Simulation summary

According to ωB97M-V//ωB97X-D3(BJ), an intermediate of the gas-phase silylation Cu(dmap)2 + SiHCl3 → Cu(SiCl3)(dmap) + Hdmap (doublet, whose only reacting bonds are the old Cu-O and the new H-O; Hdmap: 1-dimethylamino-2-propanol, dmap: 1-dimethylamino-2-propoxide) (remark: not checked against measurements) has an enthalpy at 298 K with respect to the infinitely separated reactants of 12.7 kJ/mol.
According to DFT-PBEsol, layered hexagonal (held flat) Zn0.67Mg0.33O with Na on 8.33% of the cation sites and compensating vacancies on 4.17% of the O sites (stress-free, one quasi-random Zn28Mg16Na4O46 cell) (remark: not checked against measurements) has an energy above the wurtzite phase of 47.5 meV per formula unit.
According to r²SCAN-D4/SMD//B3LYP-D4 with no outer waters, the aqueous half-reaction [TiF(OH)4]⁻ + H2O + H⁺ + e⁻ → [TiF(OH)3(H2O)2]⁻ (remark: the same calculation in ωB97M-V/SMD missed its lab check; the method's mean absolute error on like measurements is 0.26 V) has a standard-state reduction potential referenced to SHE of -1.21 V.
At the DD-r²SCAN level, a substitutional tin impurity at the zinc site in ZnO (zinc(II) oxide) (spin-polarized, total moment 0 μB at charge state +2 and 1 μB at charge state +1) shows an offset ΔQ of the potential energy curve minima for charge states +2 and +1 of 1.20 amu^½ Å and a maximum atomic displacement between charge states +2 and +1 of 0.10 Å.
According to ωB97M-V//ωB97X-D3(BJ), the pre-reaction complex of the gas-phase protolysis In(CH3)(NH2)2 + NH3 → In(NH2)3 + CH4 (calculated as a singlet) (remark: not checked against measurements) has an enthalpy at 298 K with respect to the infinitely separated reactants of -64.3 kJ/mol.
At the r²SCAN+rVV10//rev-vdW-DF2 level, the elementary step AlH(CH3)2* → AlH(CH3)* + CH3* on CoAl(110) (Al/Co termination) precovered with 6.6 CH3 per nm² (in-plane cell area 0.91 nm²) (remark: the same calculation in rev-vdW-DF2 missed its lab check on clean surfaces' barriers; the saddle has no imaginary mode on a rigid slab; the energy of spin polarization is rev-vdW-DF2's; the layer rearranges into a higher form than its reference, and a lower one may exist; the slab's lower magnetic state isn't used) shows a transition-state level on the energy profile, with the gas-phase reactant as zero of -1.02 eV.
According to binary-encounter-Bethe (BEB) theory on Hartree-Fock orbitals with an ωB97M-V threshold, gaseous AsHF2 (name: difluoroarsine) (remark: this method missed its lab check) has a maximum of the total ionization cross section σ_ion(E) for electron collisions of 5.24 Å².
According to HSE06 ΔSCF on r²SCAN+rVV10 geometries, a Ti atom (in C3H9O3Ti; bonded to 3 O, and to 2 O of the surface) of the adsorbed product of the step O-H* + Ti(OMe)4 → O-Ti(OMe)3* + MeOH on TiO2(001) (anatase, hydroxylated, terminal OH at 4.7 nm⁻²) (adsorption density 0.78 nm⁻²) (remark: its lab check passed, but had no case like this; the real surface's full reconstruction is left out; its calibration, in a metal, may not carry over; the product may have lower forms; less sure for a transition metal in a compound) has a Ti 2p3/2 core ionization energy (relative to the vacuum level of the surface with no adsorbate, calibrated using one experimental peak) of 463.30 eV.
At the HSE06 on r²SCAN geometries level, In2O3 (Ia-3) with Se on 6.25% of the In sites (1.9×10²¹ cm⁻³) (periodic array of neutral dopants, site beside 6 O, at the undoped r2SCAN lattice, site symmetry 1, no spin-orbit coupling) (remark: not checked against measurements; another form is close in energy, and other methods may prefer it) shows a VBM energy of the doped crystal relative to the pristine VBM, after alignment at the host cores of -0.057 eV, a spectral weight retained by the valence band edge of 72 %, a Se character of the VBM of 0.4 %, an energy shift of the bottom of the conduction band on doping, with the cores of the host atoms lined up of 0.141 eV, an unfolded weight at the conduction band edge Ec of 74 % and a selenium character of the conduction band edge of 5.4 %.
According to a mean-field microkinetic model on optB88-vdW//rev-vdW-DF2 (worse than guessing on published processes), RuSi growth by thermal ALD on CsCl-type RuSi(110) with Ru/Si termination (Ru3(CO)12 pulsed first, SiH3N(CH3)2 second) (doses: 10 Pa for 2 s then 100 Pa for 10 s, with 5 s purges) (remark: this model missed its lab check; growth from the precursor alone may be false; the model has no sink for the precursor's carbon, so any that stays limits growth; saturation is unsure, as dense layers rebuild the surface; unlimited, CVD-like growth from an endless supply of gas, off the film's composition, with solid C favoured) has a net Ru deposition per ALD cycle at 200 °C of 54 atoms/nm² and a net Si deposition per ALD cycle at 200 °C of 81 atoms/nm².
According to RPBE on r²SCAN geometries, Pd migration by the vacancy mechanism in PtAl2 (Fm-3m) (on Al's site, paired with a vacancy of Al, rich limits set by the pure elements or spontaneous vacancies, ignoring other compounds) (remark: the same calculation in r2SCAN missed its lab check; diffusion in real samples may be far faster) has a Q with thermal equilibrium vacancies (Pt-rich limit) of 1.56 eV and a Q with thermal equilibrium vacancies (Al-rich limit) of 2.88 eV.
At the r²SCAN+rVV10 level, the reaction Zn(tfac)2* → Zn vacancy + Zn(tfac)2(g) (tfac = trifluoroacetylacetonate) at a top Zn atom (originally bonded to 5 F) on ZnF2(110) (surface area of 1.65 nm² per cell) (remark: not checked against measurements; a state may be metastable) shows a desorption energy (E_des) of the etch product of 3.09 eV.
According to r²SCAN+rVV10, the band of the antisymmetric deformation of CH3 bonded to N (the lower in wavenumber of 2 such; 2 modes per cell) at the reacting site before the step NMe2* → NMe* + CH3* (earlier: NMe2 is adsorbed alone) on clean (110) surface of molybdenum (in-plane cell area of 1.1 nm²) (remark: not checked against measurements) has an infrared band strength per cell for out-of-plane polarisation of 0.0 km/mol.
At the r²SCAN-D4/SMD//B3LYP-D4 level, the splitting of the silicon model compound SiH2(SiH3)-SiH3 at the Si-Si bond by the OH⁻ anion in water (4 additional explicit water molecules, 1 M etchant, associative mechanism) (remark: this method missed its lab check; the change with temperature is unreliable) shows a log10(k_Eyring/s⁻¹) per bond at 80 °C with 1 mol/L etchant of 2.2.
According to DFT-r2SCAN, an Hf atom dissolved interstitially in amorphous Ru72B28 (geometry-optimized from the largest cavities, site average) (remark: not checked against measurements; a learned potential made the glass) has an E_sol vs. bulk Hf of -0.73 eV and a solution energy at the saddle point of the lowest-barrier hop, relative to bulk Hf of 1.16 eV.
According to harmonic transition-state theory on optB88-vdW//rev-vdW-DF2, the reaction SiH3CH3* → CH3* + SiH3* on Si-terminated NbSi2(10-12) precovered with 16.3 F per nm² (1.53 nm² cell) (remark: the same calculation in rev-vdW-DF2 missed its lab check on clean surfaces' barriers; the surface itself rearranges; the layer rearranges into a higher form than its reference, and a lower one may exist; the layer has a lower arrangement that the search missed; may include a further rebuilding of the surface; a lower path, on which other bonds change too, may exist) has a log10 kb (s⁻¹ per site, unit coverages) at 300 °C of -22.8.
At the PBEsol on HSE06 geometries level, Hf on Al's site in θ-Al2O3 (C2/m) (charge 0, spin 1/2, on the Al site with 6 O at a mean 1.93 Å, about Cs symmetry, nucleus: Al with 4 O at 1.76 to 1.79 Å, 3.0 Å from the atom with the most spin, mean of 2 alike) shows a spin density integrated over the atom's Voronoi cell of 0.086 electrons.
At the ωB97X-D3(BJ) level, gaseous LaCl3(NMe3)⁺ (doublet, in loosely held pieces, cation of: trichloro(trimethylamine)lanthanum) shows a shortest La–Cl distance of 2.576 Å and an internuclear separation R(La–N) of 4.303 Å.
According to DFT-r2SCAN, an O atom (bonded to 2 Ga; 2.56 Å from the defect) at an O vacancy holding one H (charge +1; as H on metal; the missing O was bonded to 3 Ga; nearest metals Ga at 1.5 Å, Ga at 1.9 Å, Ga at 3.4 Å, Ga at 3.6 Å and Ga at 3.6 Å) in non-crystalline In-Ga oxide of metal composition In:Ga = 1:5 (remark: such values missed their lab check; a learned potential made the glass; includes a lasting rearrangement of the glass) has a ¹⁷O quadrupole coupling constant (C_Q) of -7.45 MHz and a quadrupolar asymmetry of 0.04.
According to rev-vdW-DF2, the reaction (CH3)2NNH2* → N(CH3)2* + NH2* on Ir(111) precovered with 1.9 (MeCp) per nm² (in-plane cell area 1.61 nm²) (remark: this method missed its lab check on clean surfaces' barriers; any barrier to entering the layer is left out) has a transition-state level on the energy profile, with the gas-phase reactant as zero of -1.07 eV.
At the rev-vdW-DF2 level, the Hf(NH2)F2* + H* → Hf(NH2)F* + HF* step on the (100) surface of HfN with mixed Hf/N termination (remark: this method missed its lab check; freeing the products takes more than this barrier; only an estimate, as no saddle converged; a reactant or product has no intact minimum) shows an activation energy relative to the separately adsorbed reactants of 2.54 eV.
According to rev-vdW-DF2//r²SCAN+rVV10, the reaction O-H* + InMe3 → O-InMe2* + CH4 (first ligand exchange) on α-quartz SiO2(0001) with 9.7 geminal silanols per nm² (1.44 nm² cell) (remark: not checked against measurements) has an adsorption energy before reaction (negative if bound) of -0.57 eV, a reaction energy from separated reactants to separated products of -1.88 eV, an E_rxn with the gaseous product still adsorbed, relative to the separated reactants of -2.02 eV and a desorption energy E_des (gaseous product) of 0.14 eV.
According to DFT-r2SCAN, the metal with the most spin at an O vacancy holding one H (charge 0; with one electron trapped on metals) in amorphous multicomponent oxide with In, Ga and Zn cations in a mole ratio of 4:1:1 (remark: not checked against measurements; a learned potential made the glass; this method's Ga and In couplings were 30 to 70% too small in two measured radicals; the isotropic part lacks core polarization; such forms are almost never the stable ones; most sites may ionize in a larger cell; some sites aren't minima in HSE06; some sites ionize in HSE06; some sites have a separate and much higher structure than the next lower charge's) has an average Fermi contact coupling A_iso of ⁶⁹Ga over the 5 sites where that is Ga of 1390 MHz, a lowest ⁶⁹Ga Fermi-contact hyperfine coupling across 5 sites where that is Ga of 964 MHz, a maximum isotropic hyperfine coupling constant of ⁶⁹Ga over 5 sites where that is Ga of 2039 MHz and a 1σ spread of ⁶⁹Ga A_iso over 5 sites where that metal is Ga of 501 MHz.
According to HSE06 on r²SCAN geometries, an O atom (neighbours Ga at 1.79 Å (which has 3 O), Zn at 2.03 Å (4 O), In at 2.14 Å (3 O); 2.65 Å from the defect) at an O vacancy holding one H (charge 0; as H on metal; the missing O was bonded to 2 Ga and 1 Zn; nearest metals Ga at 1.8 Å, Ga at 1.8 Å, In at 3.0 Å, Zn at 3.1 Å and Zn at 4.0 Å) in amorphous InGaZnO4 of low density (5.24 g/cm³) (remark: not checked against measurements; a learned potential made the glass; this form is never the stable one in HSE06) has a contact hyperfine parameter for O-17 of -47.5 MHz, a ¹⁷O hyperfine tensor eigenvalue closest to zero of -36.5 MHz, a ¹⁷O hyperfine principal value (intermediate in magnitude) of -37.2 MHz and an oxygen-17 principal hyperfine parameter A of largest magnitude of -68.9 MHz.
At the harmonic transition-state theory on optB88-vdW//rev-vdW-DF2 level, Cl loss from Si2Cl6* to give SiCl2SiCl3* and Cl* on the Si-terminated (10-12) facet of TaSi2 already carrying 15.7 F adatoms per nm² (in-plane cell area 1.53 nm²) (remark: the same calculation in rev-vdW-DF2 missed its lab check on clean surfaces' barriers; the layer has a lower arrangement that the search missed; the barrier may be far too high, as the path may not begin at the reactant's lowest pose; the surface itself rearranges; counts from the reactant's rearranged layer; the top may be too high, as its layer is in a higher form than the reactant's; the search may have missed a lower arrangement of the layer; may include a further rebuilding of the surface; no saddle was found on the path; may be too fast, as any rise to the separated fragments isn't counted) shows a log₁₀ of the reaction probability per gas-surface collision at 300 °C, without blocking by the layer of -17.9.
According to RPBE on r²SCAN geometries, a substitutional cadmium impurity at the nitrogen site in N6Ta5 (P63/mcm) (remark: not checked against measurements) has a dissolution energy of Cd with bulk Cd and N2 as reference states of 5.07 eV.
According to LAK + Boltzmann transport, fluorite PtAl2(110) under a thin melt-quenched Al2O3 layer (layer of 51 atoms per nm², mean of 2 samples, 148 Å² surface cell) (remark: the same calculation in r2SCAN missed its lab check on pure metals; a learned potential made the layer) has a drift-momentum loss fraction 1 − p on electron scattering (specular = 0) of 0.891, a (ρ_film − ρ0)·t/2 for a thick film with two identical surfaces, averaged over current directions of 12.97 μΩ cm nm, a resistivity increase due to surface scattering times film thickness, per surface, for thick films carrying current along [1-10] of 12.35 μΩ cm nm and a resistivity increase due to surface scattering times film thickness, per surface, for thick films carrying current along [001] of 13.59 μΩ cm nm.
According to transition-state theory on rev-vdW-DF2 with r²SCAN+rVV10's prefactor, Ag_1 on bare monoclinic HfO2(-111) (remark: the same calculation in r2SCAN+rVV10 missed its lab check on barriers) has a per-path rate constant for hopping in the direction with the second-lowest barrier at 25 °C of 8.5e+07 s⁻¹, a per-path rate constant for hopping in the direction with the second-lowest barrier at 100 °C of 6.9e+08 s⁻¹, a per-path rate constant for hopping in the direction with the second-lowest barrier at 250 °C of 7.6e+09 s⁻¹ and a per-path rate constant for hopping in the direction with the second-lowest barrier at 400 °C of 2.9e+10 s⁻¹.
At the DFT-r2SCAN level, the beryllium-hydrogen pair (Be(Al)–H(i)) in AlN (aluminium nitride) (spin-polarized, total moment 1 μB at charge state -1 and 0 μB at charge state -2) (remark: one charge is never the lowest (negative U); the pair isn't bound at some charges) shows an offset ΔQ of the potential energy curve minima for charge states -1 and -2 of 1.44 amu^½ Å and a maximum atomic displacement between charge states -1 and -2 of 0.29 Å.
According to r²SCAN+rVV10, Zr(NEtMe)4 adsorbed on Ge(100)-(2×1), with one Cl on each dimer atom (molecular adsorption, coverage 0.39 nm⁻²) (remark: the gap nearly closes, so it's sensitive to the cell and method; at best metastable, as a reacted form is lower in r2SCAN+rVV10) has a total Bader charge summed over the adsorbate atoms, net of nuclear charge of 0.18 e and an adsorption-induced vacuum level shift of -0.33 eV.
At the DFT-r2SCAN level, N diffusion along the coincidence interface of Rh(111) with Ti(0001) (16:13 interface supercell, azimuthal rotation 13.9°, misfit strain of 1.6% and 1.6% taken up by Ti) (remark: this method missed its lab check; an idealized interface; the defect probably lies lower away from the interface; a lower state lies just beyond the searched zone) shows a relative energy of interstitial N, referenced to the most stable N state there of 0.00 eV.
According to DFT-r2SCAN, an O atom (of a hydroxyl; neighbours Zn at 2.00 Å (which has 4 O), In at 2.32 Å (6 O), In at 2.46 Å (6 O); H at 0.969 Å; 0.97 Å from the defect) at an O vacancy holding two H (charge +2; as one H on metal and a hydroxyl; the missing O was bonded to 1 In and 2 Zn; nearest metals Zn at 1.7 Å, In at 2.1 Å, Zn at 2.5 Å, In at 3.4 Å and In at 3.5 Å) in non-crystalline In-Zn oxide of metal composition In:Zn = 2:1 (remark: not checked against measurements; a learned potential made the glass; without the cell's charged background, about 0.2 eV higher per unit of positive charge; with the core hole its sign may differ) has an O 1s BE shift (initial state only) vs. mean O BE of the defect-free film of 1.30 eV and an O 1s BE shift (initial state only, same atom, defective minus pristine) of 1.69 eV.